Computed values

[LDA] ordered Cd0.125Zn0.875S0.75Te0.25 [No. 8], neutral interstitial Li, 32-atom cell, from the pure elements (remark: doubtful: it includes the strain energy of another functional's geometry): defect formation energy = 0.07 eV
[TASK] BaBiLi [No. 129], (100) facet, 14.9 Å film: E_vac − E_CBM = 0.78 eV
[r2SCAN] BaO6Sc2Zr [No. 31], La dopant on a Ba site, 1 in 4: energy of substitution = 0.22 eV
[HSE06] ordered Cd0.8Hg0.2S0.2Te0.8 [No. 160], (11-20) facet, 4.5 Å film: E_vac − E_CBM = 3.27 eV
[PBEsol] ZnCN2 [I-42d]: electron band mass = 0.82 m0
[PBEsol] ordered Cs0.5K0.5CdSb [No. 164], (11-20) facet, 9.6 Å film: calculated direct band gap = 0.878 eV
[optB88-vdW] CuGePSe [No. 160], neutral Ge monovacancy, 28-atom cell, from the pure elements (remark: doubtful: it includes the strain energy of another functional's geometry): defect formation energy = 1.26 eV
[HSE06] AuInLu [No. 189], (10-10) facet, 6.7 Å film: calculated electronic band gap = 0.00 eV
[optB88-vdW] CsLaCdTe3 [Cmcm], neutral Cd vacancy, 36-atom cell, from the pure elements (remark: doubtful: it includes the strain energy of another functional's geometry): defect formation energy = 2.36 eV
[RPA@r2SCAN] Cr2Nb5V [No. 5] (remark: doubtful: it includes the strain energy of another functional's geometry): enthalpy of mixing ΔH_mix from the Immm end members V3Cr and Nb3Cr = 12.39 meV/atom
[r2SCAN+SOC] Zr2TeSe [Amm2]: density of states within about 0.4 eV of the Fermi energy = 0.436 states/eV per atom, enthalpy of mixing ΔH_mix from the P63/mmc end members ZrTe and ZrSe = 38.78 meV/atom
[HSE12] AgBS2, (001)-cut slab, about 9 Å thick (on the ordered crystal's own axes), with Se for the outermost S: calculated direct band gap = 3.035 eV